Computed values

r2SCAN meta-GGA gives slip by 1/6[11-2] on (111) in Pd [Fm-3m] (remark: not checked against measurements) an unstable stacking fault energy γ_usf with relaxation only normal to the slip plane of 229 mJ/m², a u_max/u_slip on the γ-line, with relaxation only perpendicular to the slip plane of 0.6, a peak restoring shear stress from the GSFE curve, normal-only relaxation of 3.76 GPa and a generalized stacking fault energy (GSFE) at the end of the slip path, relaxed only normal to the fault plane of 161 mJ/m².
r2SCAN meta-GGA predicts that Ag at the Cu position (Ag_{Cu}) in CuAl2 [I4/mcm] (rich limits set by the pure elements or spontaneous vacancies, ignoring other compounds) (remark: not checked against measurements) has a defect formation energy of dissolved Ag, Cu-rich chemical potentials, bulk Ag reference of 1.00 eV and a defect formation energy of dissolved Ag, Al-rich chemical potentials, bulk Ag reference of 0.52 eV.